HSE06+D3 predicts that a neutral vacant O site (site 1 of 3) in BiTeO3I (space group P2_1/c, #14) (supercell of 24 atoms) has a theoretical width of the largest electronic gap close to EF of 2.575 eV and a theoretical E_LUMO − E_HOMO of 2.575 eV.